Calculated properties

In2Ga2Sn (C2/m, #12)
functional: r²SCAN
nearest neighbours (Ga–Ga): 2.61 Å
nearest neighbours (Ga–Sn): 2.77 Å
nearest neighbours (In–Ga): 2.80 Å

AgMn4Se8 (F-43m)
functional: r²SCAN
nearest neighbours (Mn–Se): 2.51 Å
nearest neighbours (Ag–Se): 2.53 Å

Rb2HgTe2 (Ibam, #72)
functional: r²SCAN+rVV10
nearest neighbours (Hg–Te): 2.89 Å
nearest neighbours (Rb–Hg): 3.63 Å

Ca5In2Si2 (Cmce, #64)
functional: r²SCAN
nearest neighbours (Si–Si): 2.40 Å
nearest neighbours (Ca–Si): 3.08 Å
nearest neighbours (Ca–In): 3.29 Å

Pt5AlSi (P4/mmm, #123)
functional: r²SCAN
nearest neighbours (Pt–Si): 2.45 Å
nearest neighbours (Pt–Al): 2.76 Å

ScZr2NbC4 (P2/m)
functional: r²SCAN
nearest neighbours (Nb–C): 2.26 Å
nearest neighbours (Sc–C): 2.31 Å
nearest neighbours (Zr–C): 2.31 Å

InGaSe3 (Cc)
functional: r²SCAN+rVV10
nearest neighbours (Ga–Se): 2.34 Å
nearest neighbours (In–Se): 2.52 Å

Rh6Ge2Si (P-62m, #189)
functional: r²SCAN
nearest neighbours (Rh–Ge): 2.38 Å
nearest neighbours (Rh–Si): 2.44 Å

VO(AsO4) (P2_1/c, #14)
functional: r²SCAN
nearest neighbours (V–O): 1.56 Å
nearest neighbours (As–O): 1.68 Å

FrCuPuSe3 (Cmcm, #63)
functional: r²SCAN+rVV10
nearest neighbours (Cu–Se): 2.41 Å
nearest neighbours (Pu–Se): 2.81 Å
nearest neighbours (Fr–Se): 3.65 Å

VNi3Pt3 (P6_3/m, #176)
functional: r²SCAN
nearest neighbours (Ni–Pt): 2.54 Å
nearest neighbours (V–Pt): 2.64 Å

C12H13FO4 (P2_1, #4)
functional: r²SCAN+rVV10
nearest neighbours (H–O): 0.98 Å
nearest neighbours (C–H): 1.08 Å
nearest neighbours (C–O): 1.22 Å
nearest neighbours (C–F): 1.35 Å
nearest neighbours (C–C): 1.38 Å

SbCl2F5 (P-1, #2)
functional: r²SCAN+rVV10
nearest neighbours (Sb–F): 1.85 Å
nearest neighbours (Cl–Cl): 1.99 Å

Sc2PdCu2 (I4/mmm, #139)
functional: r²SCAN
nearest neighbours (Cu–Cu): 2.63 Å
nearest neighbours (Sc–Cu): 2.67 Å
nearest neighbours (Sc–Pd): 2.84 Å

YFeGe3 (Cmmm, #65)
functional: r²SCAN
nearest neighbours (Fe–Ge): 2.32 Å
nearest neighbours (Y–Ge): 3.10 Å

LaPt5Si3 (Cmcm, #63)
functional: r²SCAN
nearest neighbours (Pt–Si): 2.27 Å
nearest neighbours (La–Pt): 3.36 Å

LaPd4In6 (I-42m, #121)
functional: r²SCAN
nearest neighbours (Pd–In): 2.65 Å
nearest neighbours (La–Pd): 3.30 Å

IBr (Cmcm, #63)
functional: r²SCAN+rVV10
nearest neighbours (I–Br): 2.72 Å

Cu4NiSe4 (I-42m)
functional: r²SCAN
nearest neighbours (Cu–Se): 2.37 Å
nearest neighbours (Ni–Se): 2.41 Å

Ag3Zn7Ga2 (P2/m, #10)
functional: r²SCAN
nearest neighbours (Zn–Ga): 2.53 Å
nearest neighbours (Zn–Zn): 2.57 Å
nearest neighbours (Ag–Zn): 2.64 Å
nearest neighbours (Ag–Ag): 2.79 Å

Tl4Sn5Sb8Se24 (C2/m)
functional: r²SCAN+rVV10
nearest neighbours (Sb–Se): 2.60 Å
nearest neighbours (Sn–Se): 2.66 Å
nearest neighbours (Tl–Se): 3.22 Å

SrMgCu (Immm, #71)
functional: r²SCAN
nearest neighbours (Cu–Cu): 2.33 Å
nearest neighbours (Mg–Cu): 2.85 Å
nearest neighbours (Sr–Cu): 3.20 Å

SrAg2Zn2 (I4/mmm, #139)
functional: r²SCAN
nearest neighbours (Zn–Zn): 2.51 Å
nearest neighbours (Ag–Zn): 2.64 Å
nearest neighbours (Sr–Ag): 3.40 Å

Ni2Pt3Ga3 (P6_3/mcm, #193)
functional: r²SCAN
nearest neighbours (Ni–Ni): 2.48 Å
nearest neighbours (Ni–Ga): 2.50 Å
nearest neighbours (Pt–Ga): 2.51 Å

Cs3NaZn2F9 (P-3m1)
functional: r²SCAN
nearest neighbours (Zn–F): 1.96 Å
nearest neighbours (Na–F): 2.38 Å
nearest neighbours (Cs–F): 2.97 Å

RbBeP (Pnma, #62)
functional: r²SCAN+rVV10
nearest neighbours (Be–P): 2.12 Å
nearest neighbours (Rb–Be): 3.31 Å

FePO4 (P63mc)
functional: r²SCAN+U
nearest neighbours (P–O): 1.52 Å
nearest neighbours (Fe–O): 1.85 Å

LiCdInBr4 (P2_1/m, #11)
functional: r²SCAN+rVV10
nearest neighbours (Li–Br): 2.48 Å
nearest neighbours (Cd–Br): 2.59 Å
nearest neighbours (In–Br): 3.23 Å

Ca5Ag2Si2 (Cmce, #64)
functional: r²SCAN
nearest neighbours (Si–Si): 2.44 Å
nearest neighbours (Ca–Ag): 3.12 Å
nearest neighbours (Ca–Si): 3.12 Å

TaRh2Pt (P4/mmm, #123)
functional: r²SCAN
nearest neighbours (Rh–Pt): 2.74 Å
nearest neighbours (Ta–Rh): 2.74 Å

TiPtAuAl (F-43m, #216)
functional: r²SCAN
nearest neighbours (Pt–Al): 2.74 Å
nearest neighbours (Ti–Au): 2.74 Å

CuPSe (Pnma, #62)
functional: r²SCAN
nearest neighbours (Cu–P): 2.19 Å
nearest neighbours (P–Se): 2.29 Å